Computed values

Ba4SrCaO6 (space group C2/m) by DFT (LDA) => bulk modulus 91 GPa